First-principles data

Formula, Space group, System, Functional, Remark, Result
gas-phase dissociative electron attachment e⁻ + WO(OMe) → WO⁻ + OCH3, -, -, PBE0-D3(BJ)//ωB97X-D3(BJ), not checked against measurements, 0 K thermochemical threshold energy 3.44 eV
diamond cubic Si, Fd-3m, "S on Si's site next to interstitial O, charge +1, spin 1/2, about C1 symmetry, nucleus: S with 3 Si at 2.26 to 2.36 Å, part of the defect, 2.93 Å from the atom with the most spin", r²SCAN on HSE06 geometries, the isotropic part lacks core polarization, ³³S Fermi contact hyperfine coupling 137 MHz; ³³S axial hyperfine coupling constant b (where A∥ = a + 2b) 1.36 MHz
monoclinic (P21/c) Hf0.5Zr0.5O2 with Y on 18.8% of the cation sites and compensating vacancies on 4.69% of the O sites, -, "stress-free, one quasi-random Hf13Zr13Y6O61 cell", HSE06 on r²SCAN+rVV10 geometries, not checked against measurements; the polar phase is strongly distorted; a more distorted form of the stress-free polar phase is lower, "offset of the highest occupied level from that of the polar Pca2_1 phase, aligned at the anions -0.07 eV; conduction band minimum relative to that of the polar Pca21 phase (aligned at the anions) -0.21 eV"
OH-terminated amorphous InGaZnO4 (6.9 OH nm⁻²), -, "reaction HfCl4 → HfCl3* + Cl* at a full inhibitor layer of (dimethylamino)trimethylsilane (bound by SiMe3(NMe2) + H* → SiC3H9* + C2H7N; 3.4 per nm²), less one molecule per cell,, in-plane cell area 1.16 nm²", ωB97M-V//r²SCAN+rVV10, "not checked against measurements; from a constrained structure, not a true saddle; one patch of a glass that a learned potential made; the slab has a lower form; the top may be a constrained point on the way into the layer", "transition-state energy relative to the separated reactants -0.56 eV; TS energy on the inhibited surface relative to that on the uninhibited surface, each at its best site 1.38 eV"
(431) twin/matrix interface in β-Sn, -, -, RPBE, the same calculation in r2SCAN missed its lab check; a lower structure may exist; sensitive to the k-points, γ_GB 0.152 J m⁻²
methylated amorphous SiO2 with 2.8 Si-CH3/nm² and 1.4 OH/nm² (model of SiOCH), -, "reaction O-H* + Ru(tmm)(CO)3 → O-Ru(CO)3(tmm·H)* (Ru(tmm)(CO)3 = tricarbonyl(trimethylenemethane)ruthenium), in-plane cell area 1.45 nm²", optB88-vdW//r²SCAN+rVV10, r2SCAN+rVV10 missed its lab check on barriers; one patch of a glass that a learned potential made; the saddle may be that of another motion; the slab may have a lower form, energy barrier with respect to the adsorbed state 1.00 eV; transition-state energy relative to the separated reactants 0.22 eV
anatase TiO2, -, "vacant titanium site, most favourable atomic arrangement for each defect charge", hybrid DFT (HSE06), not checked against measurements, "formation enthalpy change ΔH_f of the defect (q = -4, E_F = E_VBM) at -1.5% hydrostatic volumetric strain 70 meV; strain-induced shift in formation energy under -2% in-plane biaxial strain on (001), q = -4, E_F = E_VBM 741 meV; strain-induced shift in formation energy for the lowest-energy defect orientation, uniaxial stress along [100], -1% strain, q = -4, E_F = E_VBM 167 meV"
Os, "P63/mmc, no. 194", "intrinsic I_1 fault on the (0001) plane, ε_xx = ε_yy = +2%, with x and y in the plane", LDA on r²SCAN geometries, not checked against measurements, fault energy per unit area 467 mJ/m²
isolated Ni adatom on the bare GaN(10-10) surface, -, -, rev-vdW-DF2, the same calculation in r2SCAN+rVV10 missed its lab check on metal adatoms; the program warned about an electronic state; functionals disagree on its spin, "adatom adsorption energy E_ads (gas-phase atom as zero, negative if bound) -3.026 eV"
the gas-phase reaction IrF → Ir + F, -, -, a collision-limit estimate on ωB97M-V//PBE0-D3(BJ), "not checked against measurements; unsure, as CCSD(T) disagrees; spin-orbit coupling is treated only roughly", "log10(k∞,max/s⁻¹) at 200 °C -26.2; log10(k∞,max/s⁻¹) at 300 °C -18.9; log10(k∞,max/s⁻¹) at 400 °C -13.8"
ordered In0.75Al0.25As, "P-43m, no. 215", "germanium incorporated on the indium sublattice, chemically ordered alloy, elemental reservoirs (Δμ_i = 0 for all species)", hybrid DFT (HSE06), not checked against measurements, midgap formation energy 0.66 eV; favoured charge state with the Fermi energy at the middle of the band gap 1 e; formation energy E_f of the defect with charge +1 for a Fermi level at the top of the valence band 0.14 eV
wurtzite-type Al0.75Sc0.25N containing Zr at 12.5% of cation sites and charge-balancing cation vacancies at 4.17% of cation sites, -, "unstressed, one Al28Sc12Zr6N48 SQS, +P to −P along the lowest unconstrained path located, 48 f.u. switched", HSE06 on r²SCAN+rVV10 geometries, not checked against measurements, barrier height for polarization switching 37.3 meV per formula unit